| compound | theory | shortest distance across [Å] | interface dipole [eV] |
|---|---|---|---|
| LaSF(101) (P4/nmm) covered by Cu(100) (Fm-3m), fit 3 | r2SCAN+rVV10 | 2.27 | 0.244 |